DFT results

orthorhombic Mg2OSe (No. 59); HSE06; theoretical band gap: 3.57 eV
monoclinic Cu2HfTe3 (No. 12); HSE06; theoretical band gap: 0.47 eV
monoclinic Tl2In10Sn3Te19 (No. 5); HSE06; theoretical band gap: 1.49 eV
CdGa2GeSb4 (I-4); HSE06; theoretical band gap: 0.00 eV
Bi14O20(SO4) (Cm); HSE06; theoretical band gap: 4.04 eV
tetragonal Ba3SrSc2Ta2O12 (No. 132); r2SCAN; theoretical band gap: 3.65 eV
hexagonal Pd2As; r2SCAN; theoretical band gap: 0.00 eV; vs experiment: band gap 0 eV (Fe2P type (C22), a metal, no gap)
tetragonal K2TiZnSi2 (No. 115); r2SCANh; theoretical band gap: 0.90 eV
wurtzite CdS (P63mc); HSE06+D3; theoretical band gap: 2.28 eV; vs experiment: band gap 2.42 eV (hexagonal)
orthorhombic Cs2TlCdGaTe4 (No. 19); HSE06; theoretical band gap: 2.12 eV
trigonal Si2OS3 (No. 162); HSE06+D3; theoretical band gap: 4.46 eV
orthorhombic V2Mo2O11 (No. 44); HSE06; theoretical band gap: 2.78 eV